We ran ωB97M-V/C-PCM//B3LYP-D4 with no outer waters on the aqueous equilibrium [Co(NO3)(H2O)5]⁺ + NO3⁻ ⇌ [Co(NO3)2(H2O)3] + 2 H2O (ligand, in any protonation state: nitrate) (remark: the same calculation in ωB97M-V/SMD missed its lab check) and found that its lg K for complex formation at 25 °C is 2.8.
We ran RPBE//rev-vdW-DF2 on BH3 adsorbed on the Ru(0001) surface with 2.5 preadsorbed acetylacetonate ligands per nm² (1.59 nm² cell, acac: acetylacetonate) (remark: the same calculation in rev-vdW-DF2 missed its lab check on clean surfaces; the clean surface's cell may differ in width) and found that its adsorption energy penalty vs. the clean surface (positive = weaker binding) is 0.40 eV.
When the reaction CHCHCHCHCH* → CHCHCH* + C2H2* on Si-terminated CoSi2(111) is calculated with harmonic transition-state theory on r²SCAN+rVV10//rev-vdW-DF2 (remark: the same calculation in rev-vdW-DF2 missed its lab check on barriers), the decadic logarithm of the forward rate coefficient in s⁻¹ at 200 °C is 4.5, the decadic logarithm of the forward rate coefficient in s⁻¹ at 300 °C is 6.0, the decadic logarithm of the forward rate coefficient in s⁻¹ at 400 °C is 7.0 and the lg(k_rev/s⁻¹) at 300 °C, site-normalised, unit coverages is 3.4.
When substitutional Ge next to Co in an interstitial position in diamond cubic Si (charge +1, spin 1, about C2v symmetry, nucleus: Co with 9 Si at 2.42 to 2.75 Å and 1 Ge at 2.77 Å, part of the defect and with the most spin) is calculated with hybrid DFT (HSE06) (remark: not checked against measurements), the e²Qq/h (⁵⁹Co) is 2.78 MHz and the EFG asymmetry (V_xx − V_yy)/V_zz is 0.32.
When polar orthorhombic (Pca21) HfO2 with Al on 6.25% of the cation sites and compensating vacancies on 1.56% of the O sites ((111) film at -2% biaxial strain, one quasi-random Hf30Al2O63 cell, uniform polarization reversal with the polar and spacer layers swapping roles) is calculated with DFT (LDA) (remark: not checked against measurements; the polar phase is strongly distorted), the end-point energy difference of the switching path (final minus initial) at fixed dopant arrangement is 16.4 meV per formula unit and the spontaneous polarization P_s (half the switched charge along c) is 39.7 μC/cm².
When gaseous RuO2F2 (name: difluorodioxoruthenium) is calculated with r²SCAN-D4//ωB97X-D3(BJ) (remark: not checked against measurements), the vertical ionization potential is 10.66 eV, the ionization energy (adiabatic) is 10.48 eV, the vertical electron affinity is 2.53 eV, the adiabatic EA is 3.20 eV and the vertical detachment energy of the anion is 3.28 eV.
We ran r²SCAN with HSE06 band edges on Cr in an interstitial position in ceria (CeO2) (Fm-3m) (remark: a lower state may be missing; an unsure finite-size correction; such peaks were too low in GaN) and found that its free-to-bound emission peak (radiative electron capture, initial q = +4) is 1.45 eV.
We ran r²SCAN+rVV10//rev-vdW-DF2 on W(CH3NCH2)/W(110) (remark: the same calculation in rev-vdW-DF2 missed its lab check) and found that its formation energy relative to W(s), CH4(g), NH3(g) and H2(g) is 2.04 eV.
We ran r²SCAN+rVV10//rev-vdW-DF2 on atomic Ti adsorbed on Si-terminated C49-TiSi2(021) (axes a < c < b) (remark: the same calculation in rev-vdW-DF2 missed its lab check) and found that its formation energy, Ti(s) reference is -0.60 eV.
We ran DFT (r2SCAN) on W diffusing interstitially in monoclinic O2Zr (P21/c) (path: the lowest for long-range travel along one line, charge +2) (remark: a rival form or path lies close; not checked against measurements) and found that its ΔP_min, lowest principal value of the transition-state elastic dipole tensor less the orientational average of the ground-state one (P > 0 for expansion) is -0.9 eV, its intermediate principal value of the saddle-point elastic dipole tensor relative to the orientation-averaged ground state (positive = expansive) is 9.0 eV and its largest principal value of the saddle-point elastic dipole tensor relative to the orientationally averaged ground-state dipole tensor (positive for lattice expansion) is 15.6 eV.
We ran optB88-vdW//r²SCAN+rVV10 on 2,2,6,6-tetramethyl-3,5-heptanedione (enol) adsorbed on methylated a-SiO2 slab modeling SiOCH, bearing 2.8 Si-CH3 groups and 1.4 OH groups per nm² (slab cell with a surface area of 1.45 nm²) (remark: not checked against measurements; one patch of a glass that a learned potential made; the slab may have a lower form) and found that its molecular adsorption energy, E(surface + molecule) − E(surface) − E(molecule) is -1.36 eV.
We ran RPBE on r²SCAN geometries on Si solute in NTa (P-6m2) (chemical potentials bounded by the elemental phases or spontaneous vacancy formation, competing compounds not considered) (remark: the same calculation in r2SCAN missed its lab check; may not be converged with the cell's size; this route is in doubt) and found that its activation energy for N-vacancy-mediated diffusion at equilibrium under Ta-rich conditions, referenced to the most stable site is 5.93 eV and its activation energy for N-vacancy-mediated diffusion at equilibrium under N-rich conditions, referenced to the most stable site is 11.11 eV.
When the gas-phase reaction GeCl3(OSiH3) → GeCl2(OSiH3) + Cl is calculated with a collision-limit estimate on r²SCAN-D4//PBE0-D3(BJ) (remark: not checked against measurements), the common logarithm of an upper bound on the high-pressure-limit rate constant in s⁻¹ at 200 °C is -23.9, the common logarithm of an upper bound on the high-pressure-limit rate constant in s⁻¹ at 300 °C is -16.8 and the common logarithm of an upper bound on the high-pressure-limit rate constant in s⁻¹ at 400 °C is -11.8.
When an O atom (bonded to 2 In and 2 Zn; 3.99 Å from the defect) at interstitial H (charge +1; as a hydroxyl; nearest metals Zn at 2.3 Å, In at 2.5 Å, Zn at 2.7 Å, Zn at 2.7 Å and Zn at 2.8 Å) in amorphous indium-zinc oxide (1:3 In:Zn) is calculated with DFT (r2SCAN) (remark: such values missed their lab check; a learned potential made the glass; includes a lasting rearrangement of the glass), the C_Q(¹⁷O) is 3.34 MHz and the electric-field-gradient (EFG) asymmetry η is 0.38.
We ran HSE06 on r²SCAN+rVV10 geometries on monolayer GaSe-type AlS on a polar monolayer of CuInP2S6 (√3×√3 on 1×1 cells, rotated by 30°, the polar layer strained to fit, the polar layer's dipole away from GaSe-type AlS, which lies on its side without the Cu) (remark: not checked against measurements) and found that its valence band offset (GaSe-type AlS's edge minus the polar layer's) is 0.387 eV, its valence band edge of GaSe-type AlS relative to the vacuum below the polar layer is -6.210 eV, its conduction band offset (GaSe-type AlS's edge minus the polar layer's) is 0.502 eV and its conduction band edge of GaSe-type AlS relative to the vacuum below the polar layer is -3.382 eV.
We ran B2GP-PLYP-D3(BJ)//ωB97X-D3(BJ) on gaseous WO⁻ (quartet, anion of: tungsten monoxide) (remark: the doublet is spin-contaminated, so the true gap may differ much) and found that its electronic energy of the doublet relative to the quartet is 0.33 eV.
We ran rev-vdW-DF2 on a 5-atom Cu cluster on graphene (lowest form found, unreacted with the surface) (remark: the same calculation in r2SCAN+rVV10 missed its lab check) and found that its E_b/n relative to isolated adatoms (positive = attractive) is 1.50 eV, its adatom detachment energy (one atom, final state an isolated adatom) is 1.98 eV, its formation energy per atom relative to the bulk metal is 1.70 eV, its binding energy per atom relative to free atoms (positive = bound) is 1.90 eV and its ΔE of fission into supported clusters of size 3 and 2 is 1.67 eV.
When polar orthorhombic Hf0.5Zr0.5O2 (space group 29) with cation-site Mn at 3.12% and compensating O vacancies on 1.56% of the O sublattice (stress-free cell, one SQS of composition Zr16Hf15MnO63, uniform +P to -P reversal, polar ↔ spacer layers) is calculated with r²SCAN+rVV10 (remark: another path to the same state is lower), the V‡ per cation site is 35.76 Å3 and the calculated energy band gap (at the transition state) is 1.98 eV.
When polar orthorhombic ZrO2 (space group Pca2_1) with 6.25% of the cations replaced by La and 6.25% by Ta ((001) film with ε_xx = ε_yy = -2% in the film plane, one quasirandom Zr28La2Ta2O64 supercell, monodomain, index 1 for the long axis, index 3 for the polarization direction relative to fluorite) is calculated with r²SCAN+rVV10 (remark: not checked against measurements), the effective piezoelectric coefficient d33,f of a clamped film along the film normal is -3.52 pm/V.
When a Zn atom (bonded to 3 O; 2.57 Å from the defect) at an O vacancy (charge 0; the missing O was bonded to 2 In and 2 Zn; nearest metals In at 1.8 Å, In at 2.2 Å, Zn at 2.5 Å and Zn at 2.6 Å) in low-density a-InGaZnO4 model with ρ = 5.24 g·cm⁻³ is calculated with LAK on r²SCAN geometries (remark: such values missed their lab check; a learned potential made the glass), the zinc-67 quadrupolar coupling C_Q is 46.6 MHz.
We ran r²SCAN+rVV10 on monoclinic (P21/c) HfO2 with Al on 6.25% of the cation sites, Ce on 3.12% of the cation sites and compensating vacancies on 1.56% of the O sites (stress-free, one quasi-random Hf29Al2CeO63 cell) and found that its average transverse effective charge Z*_T of Al is 3.37 e, its average transverse effective charge Z*_T of Hf is 5.11 e, its average transverse effective charge Z*_T of Ce is 5.42 e and its average transverse effective charge Z*_T of O is -2.55 e.
When gas-phase OH⁺ formation via e⁻ + Be(OH)2 → Be(OH) + OH⁺ + 2e⁻ is calculated with CCSD(T)//ωB97X-D3(BJ) (remark: not checked against measurements), the 0 K thermochemical limit for the reaction is 18.90 eV.
When monoclinic (P21/c) HfO2 with Zr on 25% of the cation sites, with the dopants filling adjacent cation planes in turn, normal to the polar phase's a axis (stress-free, Hf24Zr8O64 cell) is calculated with hybrid DFT (HSE06), the mean static relative permittivity at constant strain is 17.5, the smallest principal static relative permittivity, strain-clamped is 14.7, the ε_2^S (static, ε_1^S ≤ ε_2^S ≤ ε_3^S, principal values) is 18.0 and the highest principal component of the static clamped-strain permittivity is 19.8.
We ran r²SCAN+rVV10 on the reaction O-H* + Si2H6 → O-SiH2(SiH3)* + H2 on amorphous Si2N2O with 1.7 NH2, 3.4 OH and 3.4 NH per nm² (1.18 nm² cell) (remark: this method missed its lab check on barriers; its edge-sharing tetrahedra may be unusually reactive; one patch of a glass that a learned potential made; the slab has a lower form) and found that its activation barrier relative to the adsorbed state is 1.44 eV and its energy of the transition state with respect to the separated reactants is 0.97 eV.
We ran RPBE at r²SCAN's lattice on B on Si's site next to Hf on Si's site in beta-Si3N4 (P63/m) (charge -1, C1 but nearly Cs symmetry, local vibrational mode: the 2nd highest of 3, in a phonon gap) (remark: its lab check passed, but had no case like this) and found that its harmonic frequency is 815 cm^-1.
When the reaction Al(C2H5)2(hfac)* → Al(C2H5)(hfac)* + C2H5* on Al-terminated θ-CuAl2(001) (hfac: hexafluoroacetylacetonate) is calculated with harmonic transition-state theory on RPBE//rev-vdW-DF2 (remark: the barrier may be too low, as DFT didn't follow the whole path), the decadic logarithm of the forward rate coefficient in s⁻¹ at 200 °C is 7.0, the decadic logarithm of the forward rate coefficient in s⁻¹ at 300 °C is 8.0, the decadic logarithm of the forward rate coefficient in s⁻¹ at 400 °C is 8.7, the lg(k_rev/s⁻¹) at 300 °C, site-normalised, unit coverages is 2.1 and the log10 of the reaction probability per gas-surface collision at 300 °C is -7.7.
We ran hybrid DFT (HSE06) on Sn at the Ga position next to a missing Ga atom in α-GaN (spin magnetic moments of 2 and 1 μB in charge states 0 and -1, respectively) and found that its (0/-1) thermodynamic transition level above the valence band edge is 1.53 eV and its (0/-1) thermodynamic transition level below the conduction band edge is 1.69 eV.
We ran a collision-limit estimate on CCSD(T)//PBE0-D3(BJ) with Lindemann falloff on the gas-phase reaction TiF4 → TiF3 + F (remark: not checked against measurements) and found that its upper bound on the rate constant as log10(k/s⁻¹), 300 °C, 100 Pa N2 is -33.1.
When the gas-phase reaction [ZnMe(NEt2)]2 → 2 ZnMe(NEt2) is calculated with PBE0-D3(BJ) (remark: not checked against measurements), the dissociation enthalpy ΔH at 298 K is 114.1 kJ/mol and the entropy of reaction, ΔS_rxn (T = 298 K, P = 1 bar) is 192 J/(mol K).
When the decomposition of surface-bound IrCl(CO)3 to surface-bound Ir(CO)3 and chlorine adatom on Ir(111) is calculated with rev-vdW-DF2 (remark: this method puts whole depositions too far uphill), the ΔE_r (each adsorbed species calculated separately) is -0.18 eV.
We ran RPBE at r²SCAN's lattice on N at the O position in monoclinic HfO2 (P21/c) (charge state +2, 3-fold coordinated O site, C1 symmetry) and found that its length of the defect's N-O bond is 1.409 angstrom.
We ran scalar-relativistic LDA on an isolated neutral Y–La atom pair (most stable electronic state found, E = 0 for the dissociated atoms) (remark: not checked against measurements) and found that its V(r = 1.4 Å) is 52.28 eV, its V(r = 1.5 Å) is 34.26 eV, its V(r = 1.6 Å) is 22.10 eV, its V(r = 1.8 Å) is 8.167 eV, its V(r = 2 Å) is 1.280 eV and its V(r = 2.2 Å) is -1.617 eV.